{"compound": "α-cristobalite SiO2(101) slab with 4.9 Si-H terminations per nm² of surface", "system": "reaction Si-H* + SiMe3(NMe2) → Si-NMe2* + SiHMe3 (SiMe3(NMe2) = (dimethylamino)trimethylsilane), simulation cell cross-section 1.63 nm²", "method": "rev-vdW-DF2//r²SCAN+rVV10", "remark": "r2SCAN+rVV10 missed its lab check on barriers", "ΔE‡ (from the adsorbed state) [eV]": 1.46, "apparent activation energy relative to the separated reactants [eV]": 1.08}
{"compound": "Si(100)-(2×1), with one H on each dimer atom", "system": "etch step (*Ge)(*Si)(*SiH)SiF + HF(g) → (*Si)(*SiH)SiF2 + *GeH (HF breaking the Si-Ge back bond; Ge in place of one of the site's Si neighbours), 1.18 nm² cell", "method": "HSE06-D3(BJ)//r²SCAN+rVV10", "remark": "r2SCAN+rVV10 missed its lab check on barriers", "ΔE‡ relative to the adsorbed state [eV]": 1.63, "ETS relative to the separated reactants [eV]": 1.31, "reverse barrier [eV]": 1.80}